DFT results

Task: estimate the PBEsol result for zinc metagermanate (ZnGeO3) [Ibam, no. 72].
Answer: CBM effective mass 0.31 m₀

Task: estimate the SevenNet-l3i5+D3(BJ) (machine-learned potential) result for a neutral missing selenium atom (V_Se) (6-fold site) in Sb2Se [P-3m1, no. 164] (selenium-rich, 36 atoms/cell).
Answer: formation energy 1.8 eV

Task: estimate the AM05 result for zirconium at a substitutional site (Zr_Ag) in metallic silver (Ag) (1 out of 27) (remark: doubtful).
Answer: average DOS within approximately ±0.4 eV of the Fermi level 0.403 states/eV per atom

Task: estimate the MACE-MPA-0 (machine-learned potential) result for D019 trinickel aluminide.
Answer: mean atomic volume 11 Å3/atom

Q: What does r2SCAN give for the (11-20) surface plane of InNiO3 [R3c, no. 161] (film thickness 5.2 Å)?
A: The electron affinity is 6.0 eV.

Task: estimate the SCAN+rVV10 result for the (010) surface of YScInN3 [Pmmn] (9.4 Å film).
Answer: electron affinity 2.4 eV

Task: estimate the HSE06+D3(BJ) result for an antimony atom occupying a tellurium lattice site (Sb_Te) (site 1 of 2) in ordered PtS0.75Se0.75Te0.5 [P1, no. 1] (1 out of 4).
Answer: ΔE_sub 0.2 eV

Task: estimate the r2SCAN+SOC result for Ba2AgAuSb2 [P-6m2, no. 187].
Answer: average DOS within approximately ±0.4 eV of the Fermi level 0.070 states/eV per atom